bare Ir(111), O atom (in OH; bonded to H, and to 2 Ir of the surface) of the adsorbed product of the step H2O → OH* + H* (H2O dissociates at a bond to H), coverage 0.98 per nm² / r²SCAN on r²SCAN+rVV10 geometries (remark: the product may have lower forms) / Bader charge on O in the ground state: -1.08 e / Bader atomic charge q(O) in the core-hole final state, hole charge counted: -0.80 e / Bader electrons gained by the adsorbate upon core-hole creation (overestimates the charge transfer): 0.59
amorphous Al2O3 with 7.2 OH per nm², tricarbonyl(trimethylenemethane)ruthenium adsorbed on a full inhibitor layer of bis(dimethylamino)dimethylsilane (bound by SiMe2(NMe2)2 + H* → SiC4H12N* + C2H7N; 1.8 per nm²), less one molecule per cell,, 1.11 nm² cell, gas at 10 Pa / transition-state theory on HSE06-D3(BJ)//r²SCAN+rVV10 (remark: not checked against measurements; one patch of a glass that a learned potential made; the slab has a lower form; with estimated vibrations) / lg θeq for molecular adsorption at 250 °C, with no reactions considered: -6.3
bromine-terminated Si(001)-2×1 surface, neutral C atom on Si's site, 2.36 nm² cell / r²SCAN+rVV10 (remark: this method missed its lab check) / segregation energy from the ninth to the top atomic layer, negative if favourable: 0.62 eV / segregation energy to the 2nd atomic layer from the 9th (negative = energetically favored): -0.47 eV / ΔE(9→3) between dimer rows, negative when favorable: 0.44 eV / segregation energy from the ninth to the third atomic layer (under a dimer row), negative if favourable: -0.43 eV / segregation energy to the 4th atomic layer from the 9th, between the dimer rows (negative = energetically favored): 0.28 eV / E_seg(9→4), site below a dimer row, negative = favourable: -0.41 eV
dissociative ionization of gaseous GaS by electron impact to give Ga + S⁺ + 2 e⁻ / r²SCAN-D4//ωB97X-D3(BJ) (remark: not checked against measurements) / thermodynamic threshold energy at 0 K: 14.14 eV
Si(111), with one H on each top Si atom, etch step (*Si)SiF3 + HF(g) → *SiH + SiF4(g) (HF breaking the last Si-Si back bond), 1.15 nm² cell / rev-vdW-DF2//r²SCAN+rVV10 (remark: r2SCAN+rVV10 missed its lab check on barriers) / activation barrier relative to the adsorbed state: 1.46 eV / saddle-point energy relative to the separated reactants: 1.26 eV / barrier for the reverse step, starting from the adsorbed products: 2.45 eV
gaseous AlMe2(NH3), name: amminedimethylaluminium / ωB97M-V without VV10//ωB97X-D3(BJ) / μ_tot: 4.76 D
Ge(110) with adsorbed H covering the rest of the surface, band of the Ge-H stretch of GeH bonded to three Ge (2 modes per cell) at the reacting site after the step SiH4(g) → SiH3* + H* (at two bonded surface atoms (bare Ge and bare Ge)), 1.4 nm² cell / DFT (PBEsol) (remark: the product may have lower forms) / mean harmonic wavenumber weighted by IR intensity: 1981 cm-1
(-111)-oriented monoclinic HfO2 after surface hydroxylation (2.3 × 10¹⁴ terminal and 2.3 × 10¹⁴ bridging OH groups/cm²), surface O atom (bonded to 3 Hf, and to Ti of the adsorbate; 1.2 Å below the adsorbate-free surface's top heavy atom) beside the adsorbed product of the step O-H* + TiCl4 → O-TiCl3* + HCl, coverage 0.76 per nm² / r²SCAN+rVV10 (remark: the product may have lower forms) / distance from O to its nearest bonded Hf neighbour: 2.26 angstrom / d_max(O–Hf): 2.28 angstrom / length of the O-Ti bond to the adsorbed species: 2.03 angstrom
the gas-phase ion-pair formation e⁻ + CoO2 → CoO⁺ + O⁻ + e⁻ / ωB97M-V//ωB97X-D3(BJ) (remark: not checked against measurements; a ground state's spin is unsure; spin-contaminated) / thermodynamic threshold energy at 0 K: 10.54 eV
butanal adsorbed on β-Si3N4(0001) with 6.0 NH2 and 6.0 NH per nm², coverage 0.67 per nm², reacted: C4H10NO (with NH2 from the surface, on Si) / HSE06-D3//r²SCAN+rVV10 (remark: not checked against measurements; other products may be lower) / reactive adsorption energy E_ads vs. gas-phase adsorbate (more negative = stronger binding): -1.12 eV
elementary step Ru(C2H5)* + * → Ru(CH3CH)* + H* on Ru(0001) / rev-vdW-DF2 / dTS(C-H), breaking bond: 1.52 angstrom / absolute value of the transition-state imaginary frequency, frozen slab: 853 cm-1 / net Bader charge of the adsorbate at the transition state: -0.14 e / zero-point energy contribution to the forward activation barrier: -0.13 eV
one Cu atom on free-standing monolayer 1H-WS2 with O in place of one S of the upper face / HSE06+rVV10 on r²SCAN+rVV10 geometries (remark: not checked against measurements) / penetration barrier from above, relative to the landing site: 4.69 eV / Ea for penetration of the sheet from below, from the landing site: 4.77 eV
SiH3N(CH3)2 adsorbed on Si-terminated IrSi(011) (axes b < a < c) precovered with 3.8 PF3 per nm², 1.57 nm² cell / rev-vdW-DF2 / net Bader charge of the adsorbate: 0.08 e / ΔΦ_ads: -0.58 eV / harmonic ν_max of the adsorbate: 3093 cm-1
gaseous Fe(PF3)⁻, quartet, anion of: (trifluorophosphine)iron / ωB97M-V//ωB97X-D3(BJ) / sextet energy relative to the quartet (without ZPE): 0.62 eV
bcc W(110) roughened by a compact island of about half a monolayer of its own atoms, 114 Å² surface cell / r²SCAN + Boltzmann transport (remark: this method missed its lab check) / diffusivity of surface scattering, 1 - p (0 if perfectly specular): 0.703 / Δρ·d per surface, thick-film limit, averaged over current directions: 10.23 μΩ cm nm / thickness-normalised excess resistivity Δρ·d for one surface of a thick film, current in the [001] direction: 13.14 μΩ cm nm / thickness-normalised excess resistivity Δρ·d for one surface of a thick film, current in the [1-10] direction: 7.32 μΩ cm nm
V_O near the a-HfO2/a-SiO2 interface, 2.0 Å into the amorphous HfO2 from interface 1, total charge 0, reaction: among the atoms of the O vacancy + H2, a step that breaks Hf-H, Hf-O, Hf-H, Hf-O, Hf-O and Hf-H and forms Hf-O, Hf-H, Hf-O, Hf-O, Hf-O, Hf-O, Hf-H, Hf-H and O-Si / r²SCAN + harmonic transition-state theory (remark: one path at one site in one model; a more direct path may be much lower; may include a change elsewhere in the stack; the start was held apart, and is no minimum; a doubtful saddle; no saddle lies above both ends; the start differs between HSE06 and r2SCAN; only H's modes are counted; no tunnelling; not checked against measurements) / hydrogen/deuterium rate ratio of the forward reaction at 125 °C: 1.0 / hydrogen/deuterium rate ratio of the forward reaction at 400 °C: 1.0
amorphous In-Ga-Zn oxide (In:Ga:Zn = 1:2:1), O atom (of a hydroxyl; neighbours In at 2.21 Å (which has 6 O), In at 2.25 Å (5 O); H at 0.977 Å; 0.98 Å from the defect) at interstitial H (charge +1; as a hydroxyl; nearest metals Ga at 2.4 Å, In at 2.6 Å, In at 2.7 Å, In at 2.9 Å and In at 3.0 Å), 1 eV broadening, energy scale calibrated to ZnO's measured peak / LAK with a full core hole on r²SCAN geometries (remark: not checked against measurements; a learned potential made the glass) / O K-edge XAS peak cross-section (1st of 2 peaks): 1.08 Mb / O K-edge XAS intensity at the top of peak 2 of 2 (as a cross section): 1.00 Mb
gaseous Co(dmp)2, dmp: 3-dimethylaminopropyl / ωB97M(2)//PBE0-D3(BJ) (remark: a ground state's spin is unsure) / energy of the quartet relative to the doublet: 56.4 kJ/mol
amorphous InGaZnO4, O atom (neighbours Ga at 1.85 Å (which has 4 O), Ga at 1.86 Å (4 O), In at 2.13 Å (4 O); 2.95 Å from the defect) at an O vacancy (charge 0; the missing O was bonded to 3 In and 1 Ga; nearest metals In at 1.5 Å, In at 2.1 Å, Ga at 2.5 Å, In at 2.8 Å and Ga at 3.5 Å) / r²SCAN with a full core hole (remark: such values missed their lab check; a learned potential made the glass) / O K-edge onset energy relative to that of the same atom in the defect-free cell: 0.27 eV / shift of the intensity-weighted mean energy of the O K-edge absorption vs. the same atom with the defect absent: 0.21 eV
TiSi2 (Fddd), O trapped at a vacancy of Si, O next to 1 Si and 2 Ti, including the vacancy's formation, O taken from H2O with release of H2, removed Si referred to the pure element / DFT (r2SCAN) (remark: not checked against measurements) / energy of solution ΔE_sol (ZPE not included): 1.89 eV / dissolution energy including zero-point vibrational energy: 1.67 eV
gaseous Al(C2H5)2(EtCp) / PBE0-D3(BJ) / distance from the Al centre to the nearest C ligand atom: 1.983 angstrom / maximum aluminum-carbon bond distance, central atom to ligand: 2.349 angstrom / intrinsic atomic orbital charge of the central Al atom: 1.10 e / q(Al) from Bader analysis, central atom: 2.31 e
OSG network (SiCOH) of composition Si30C10O55H30 with a third as many CH3 groups as silicon atoms, one NH3 molecule, at one cell's bottleneck, in a ring of 10 Si and 10 O atoms, centred 0.9 Å from the nearest atom of the undisturbed glass, closest contact H to O 2.10 Å / PBE0-D3(BJ) on r²SCAN+rVV10 geometries (remark: not checked against measurements; the glass is a bond-switching model; a lower path may be missing) / percolation barrier for permeation through the glass, measured from the free gas: 0.37 eV / bottleneck energy of the easiest diffusion path through the glass, relative to the most stable site: 0.79 eV
gas-phase reaction Si(NMe2)(OH)3 → Si(NMe2)(OH)2 + OH / ωB97M(2)//PBE0-D3(BJ) (remark: not checked against measurements) / bond dissociation enthalpy at 298 K: 565.7 kJ mol⁻¹
gaseous TeOBr⁻, singlet, anion of: bromooxotellurium / ωB97X-D3(BJ) (remark: a ground state's spin is unsure) / r(Te-O): 1.839 angstrom / r(Te-Br): 2.623 angstrom / bond angle ∠(Br–Te–O): 105 deg
one Cu atom on a free-standing h-BN monolayer with a four-atom vacancy (one N atom plus its three nearest neighbors removed) / rev-vdW-DF2 on r²SCAN+rVV10 geometries (remark: the same calculation in r2SCAN+rVV10 missed its lab check) / E_bind at the most favourable binding site, free-atom reference, positive when bound: 4.33 eV / most favourable site energy, adatom on the perfect sheet taken as zero: -3.99 eV
gas-phase dissociative ionization e⁻ + Mg(NMe2)(OH) → Mg(NMe2)⁺ + OH + 2 e⁻ / CCSD(T)//ωB97X-D3(BJ) (remark: not checked against measurements; a ground state's spin is unsure) / thermodynamic threshold energy at 0 K: 11.74 eV
perovskite-phase SrSnO3, (111) film at 0% biaxial strain, space group Pnma, pseudocubic axes a ≤ b ≤ c / r²SCAN+rVV10 (remark: this method missed its lab check; r2SCAN+rVV10 missed a lab check of how strain shifts anatase's soft mode) / soft-mode frequency along the a axis: 149 cm-1 / polar soft-mode frequency ωSM along b: 151 cm-1 / wavenumber of the soft transverse optical phonon polarised along c: 151 cm-1 / a-axis soft-mode contribution normalized to the a-axis ionic dielectric constant: 0.30 / b-axis soft-mode contribution normalized to the b-axis ionic dielectric constant: 0.15 / proportion of the ionic dielectric response along c arising from the soft phonon: 0.15
gas-phase silylation Al(CH3CH(CH3)O)(CH3)2 + Si2H6 → Al(SiH3)(CH3)2 + SiH3OCH(CH3)2 / transition-state theory with Eckart tunneling on r²SCAN-D4//ωB97X-D3(BJ) (remark: not checked against measurements) / log10 of the high-pressure-limit rate constant (cm³ molecule⁻¹ s⁻¹) at 100 °C: -21.5 / log10 of the high-pressure-limit rate constant (cm³ molecule⁻¹ s⁻¹) at 200 °C: -20.3 / log10 of the high-pressure-limit rate constant (cm³ molecule⁻¹ s⁻¹) at 300 °C: -19.5 / log10 of the high-pressure-limit rate constant (cm³ molecule⁻¹ s⁻¹) at 400 °C: -18.9
polar dissociation of an isolated HfCl(NH2)3 molecule to HfCl(NH2)2⁺ and NH2⁻ by electron impact / B2GP-PLYP-D3(BJ)//ωB97X-D3(BJ) (remark: not checked against measurements) / thermodynamic threshold energy at 0 K: 10.41 eV
gas-phase reaction TiF4(PH3) → TiF4 + PH3 / PBE0-D3(BJ) (remark: not checked against measurements) / bond dissociation enthalpy at 298 K: 21.0 kJ mol⁻¹ / ΔrS(298 K, 1 bar): 121 J/(mol K)
naldrettite (Pd2Sb), r2SCAN structure, axes a < c < b / r²SCAN + Boltzmann transport with a constant mean free path (remark: this method missed its lab check; the bands' parts of the mean Hall coefficient nearly cancel, so unequal scattering could change even its sign) / apparent Hall density at T = 295 K based on the magnitude of the average RH: 4.49 ×10²² cm⁻³ / ratio of Hall mobility to mean free path (in nm) at 295 K: 0.500 cm²/(V s)
the gas-phase dissociative ionization e⁻ + Al(vinyl)2 → Al(vinyl) + C2H3⁺ + 2 e⁻ / CCSD(T)//ωB97X-D3(BJ) (remark: not checked against measurements) / thermodynamic threshold energy at 0 K: 10.83 eV